AuV4SiB2 (Amm2) by HSE06 hybrid DFT -> N(E) within ~0.4 eV of EF 0.418 states/eV per atom
Cu2MgCaP2 (P-3m1), neutral Ca_i, 24-site supercell by HISS -> N(E) within ~0.4 eV of EF 0.198 states/eV per atom
Mg2Ir5B2As (P4/mbm), neutral Mg-on-Ir antisite (14-fold site), 40-atom cell by HSE06 hybrid DFT -> N(E) within ~0.4 eV of EF 0.207 states/eV per atom
Ni2Co2Pd2Si2Ge (Pm) by r2SCAN meta-GGA (remark: doubtful: a missing or small moment may come from starting with too little spin, or none) -> N(E) within ~0.4 eV of EF 0.783 states/eV per atom, ΔH_mix relative to Pd2Co2Ni2Ge3 (Amm2) and Pd2Co2Ni2Si3 (Amm2) -3.211 meV/atom